Simulation summary

- lone Al atom on free-standing graphene with a divacancy edge-decorated by one H per rim atom (4 rim atoms): rev-vdW-DF2 on r²SCAN+rVV10 geometries (remark: the same calculation in r2SCAN+rVV10 missed its lab check) binding energy (at its deepest site, against the free atom, positive if bound) 1.29 eV, energy relative to the free atom (at the transition state for passing through) 0.45 eV, energy relative to an adatom on the pristine sheet (at its deepest site) -0.15 eV, energy relative to an adatom on the pristine sheet (at the transition state for passing through) 1.59 eV
- OH-terminated amorphous HfO2 (6.7 OH nm⁻²), reaction [C5H7O2]* + Ru(tmm)(CO)3 → [C5H7O2]Ru(tmm)(CO)2* + CO (Ru(tmm)(CO)3 = tricarbonyl(trimethylenemethane)ruthenium) at a full inhibitor layer of acetylacetone (enol) (bound by Hacac + OH* → C5H7O2* + H2O; 3.3 per nm²), less one molecule per cell,, surface cell area 1.19 nm²: rev-vdW-DF2//r²SCAN+rVV10 (remark: not checked against measurements; an unconfirmed saddle; one patch of a glass that a learned potential made) transition-state energy (relative to the separated reactants) 1.88 eV, activation barrier (from the adsorbed state) 2.30 eV
- amorphous SiO2 surface with 4.1 OH groups per nm², band of the Si-O stretch of O bonded to Hf and Si (mixed with the motion of the slab's own bonds; Hf-O stretch of O bonded to Hf and Si; one mode per cell) at the reacting site after the step O-H* + HfCl4 → O-HfCl3* + HCl, 1.5 nm² surface cell: rev-vdW-DF2 (remark: not checked against measurements; one small patch, and a learned potential made the glass; the product may have lower forms) infrared intensity (per cell, field normal to the surface) 280 km/mol
- β-Si3N4(0001) with no adsorbed species, band of the C-H stretch of CH2 bonded to C and N (the 2nd highest in wavenumber of 3 such; 3 modes per cell) at the reacting site after the step Hf(NEtMe)4 → Hf(NEtMe)3* + NEtMe*, 1.5 nm² surface cell: r²SCAN+rVV10 (remark: such values missed their lab check in r2SCAN+rVV10; the product may have lower forms) harmonic wavenumber (intensity-weighted mean) 3013 cm-1, anharmonic wavenumber (Morse estimate) 2880 cm-1, harmonic wavenumber with D in place of H 2203 cm-1
- low-density non-crystalline InGaZnO4 (mass density 5.53 g/cm³), O atom (bonded to 2 In and 1 Ga; 3.04 Å from the defect) at interstitial H (charge -1; as H on metal; nearest metals Zn at 1.6 Å, Zn at 1.7 Å, In at 3.2 Å, In at 3.4 Å and Zn at 3.4 Å): HSE06 on r²SCAN geometries (remark: such values missed their lab check; a learned potential made the glass; usually not the lowest form at this charge) quadrupole coupling C_Q of ¹⁷O 5.44 MHz
- 180° domain wall on (010) in polar orthorhombic (Pca21) ZrO2, +1% biaxial strain across the polar axis, wall with polar layers in register and the tetragonal pattern reversed (locally Pbca): r²SCAN+rVV10 mean bond length of Zr (inside a domain) 2.170 Å, mean bond length of Zr (at the wall) 2.168 Å, mean bond length of Zr (at the moving wall's transition state) 2.159 Å
- P63mc ZnO containing 2.6×10²¹ cm⁻³ of In_Zn substitutional defects (6.25% of Zn sites), periodic neutral impurities, r2SCAN lattice of the undoped host, spin-orbit coupling neglected: LAK on r²SCAN geometries (remark: not checked against measurements) shift of the valence band edge on doping (aligned at the host's cores) -0.017 eV, spectral weight kept by the valence band edge 85 %, share of the valence band edge on In 0.1 %, shift of the conduction band edge on doping (aligned at the host's cores) -0.304 eV, spectral weight kept by the conduction band edge 96 %, share of the conduction band edge on In 12 %
- amorphous In-Zn mixed oxide with a molar In-to-Zn ratio of 1:3, O atom (bonded to 2 In and 2 Zn; 3.82 Å from the defect) at interstitial H (charge -1; as a hydroxyl; nearest metals Zn at 2.3 Å, Zn at 2.4 Å, In at 2.7 Å, Zn at 2.7 Å and Zn at 2.8 Å): HSE06 on r²SCAN geometries (remark: such values missed their lab check; a learned potential made the glass; it may ionize in a larger cell; metals trap two of the electrons, and in HSE06 such forms are almost never as stable as charge +1; the sign means little, as η is near 1) quadrupole coupling C_Q of ¹⁷O -2.08 MHz